At the r²SCAN+U level, Y2MnPdO6 in P21/c shows a single-crystal elastic constant C44 of 88.4 GPa, a single-crystal elastic constant C55 of 59.8 GPa, a single-crystal elastic constant C66 of 88.6 GPa, a single-crystal elastic constant C15 of -7.5 GPa, a single-crystal elastic constant C25 of -10.5 GPa and a single-crystal elastic constant C35 of 23.9 GPa.

At the r²SCAN+rVV10 level, PaS3 in P21/m shows a single-crystal elastic constant C46 of 17.7 GPa.

At the DFT (r2SCAN) level, the zirconium vanadium palladium arsenide Zr₂VPd₄As₄ in Pm, no. 6 shows a single-crystal elastic constant C46 of -0.4 GPa.

At the DFT (r2SCAN) level, NdAuIn in P-62m shows a single-crystal elastic constant C11 of 130 GPa, a single-crystal elastic constant C12 of 43.5 GPa, a single-crystal elastic constant C13 of 82.5 GPa, a single-crystal elastic constant C33 of 96.7 GPa and a single-crystal elastic constant C44 of 50.4 GPa.

At the r²SCAN+rVV10 level, HfCuBi in Pmma (remark: elastically unstable) shows a single-crystal elastic constant C11 of 142 GPa, a single-crystal elastic constant C12 of 70.1 GPa, a single-crystal elastic constant C13 of 15.9 GPa, a single-crystal elastic constant C22 of 127 GPa, a single-crystal elastic constant C23 of 14.8 GPa and a single-crystal elastic constant C33 of 62.6 GPa.

At the DFT (r2SCAN) level, the Zr-Au-Zn compound Zr₃Au₄Zn₂ in C2/m, no. 12 shows a single-crystal elastic constant C46 of -21.0 GPa.

According to DFT (r2SCAN), the nickel copper silicide Ni₃CuSi₆ in R3̄m, no. 166 has a single-crystal elastic constant C11 of 278 GPa, a single-crystal elastic constant C12 of 129 GPa, a single-crystal elastic constant C13 of 69.3 GPa, a single-crystal elastic constant C33 of 334 GPa, a single-crystal elastic constant C44 of 61.9 GPa and a single-crystal elastic constant C14 of -8.7 GPa.

At the DFT (r2SCAN) level, KSi2O4(OH) in C2/m shows a single-crystal elastic constant C44 of 23.8 GPa, a single-crystal elastic constant C55 of 11.8 GPa, a single-crystal elastic constant C66 of 12.9 GPa, a single-crystal elastic constant C15 of 0.7 GPa, a single-crystal elastic constant C25 of 5.6 GPa and a single-crystal elastic constant C35 of 3.1 GPa.

At the r²SCAN+rVV10 level, Rb3K2InBr6 in C2/m shows a single-crystal elastic constant C44 of 18.1 GPa, a single-crystal elastic constant C55 of 5.8 GPa, a single-crystal elastic constant C66 of 4.3 GPa, a single-crystal elastic constant C15 of 6.5 GPa, a single-crystal elastic constant C25 of -3.3 GPa and a single-crystal elastic constant C35 of -2.8 GPa.

According to DFT (r2SCAN), the Ni-Pt-Cu compound Ni₂Pt₂Cu in Immm, no. 71 has a single-crystal elastic constant C11 of 332 GPa, a single-crystal elastic constant C12 of 189 GPa, a single-crystal elastic constant C13 of 148 GPa, a single-crystal elastic constant C22 of 251 GPa, a single-crystal elastic constant C23 of 196 GPa and a single-crystal elastic constant C33 of 346 GPa.

According to DFT (r2SCAN), Hg2WO4 in C2/c has a single-crystal elastic constant C11 of 102 GPa, a single-crystal elastic constant C12 of 39.5 GPa, a single-crystal elastic constant C13 of 92.3 GPa, a single-crystal elastic constant C22 of 62.3 GPa, a single-crystal elastic constant C23 of 53.5 GPa and a single-crystal elastic constant C33 of 179 GPa.

According to r²SCAN+U, MgGaCrO4 in P4122 has a single-crystal elastic constant C11 of 317 GPa, a single-crystal elastic constant C12 of 93.9 GPa, a single-crystal elastic constant C13 of 150 GPa, a single-crystal elastic constant C33 of 253 GPa, a single-crystal elastic constant C44 of 109 GPa and a single-crystal elastic constant C66 of 53.9 GPa.

According to r²SCAN+rVV10, the magnesium indium gallium selenide MgInGaSe₄ in I4̄, no. 82 has a single-crystal elastic constant C16 of -0.5 GPa.

At the DFT (r2SCAN) level, the bismuth magnesium vanadium oxide BiMgVO₅ in P2₁/c, no. 14 shows a single-crystal elastic constant C46 of 9.7 GPa.

At the DFT (r2SCAN) level, the Y-Au-Al compound Y₃Au₂Al₄ in C2/m, no. 12 shows a single-crystal elastic constant C44 of 63.6 GPa, a single-crystal elastic constant C55 of 48.7 GPa, a single-crystal elastic constant C66 of 62.8 GPa, a single-crystal elastic constant C15 of -15.4 GPa, a single-crystal elastic constant C25 of -3.4 GPa and a single-crystal elastic constant C35 of -21.3 GPa.

At the r²SCAN+U level, cordylite-(Ce) NaBaCe₂C₄O₁₂F shows a single-crystal elastic constant C11 of 161 GPa, a single-crystal elastic constant C12 of 74.7 GPa, a single-crystal elastic constant C13 of 45.6 GPa, a single-crystal elastic constant C33 of 119 GPa and a single-crystal elastic constant C44 of 23.7 GPa.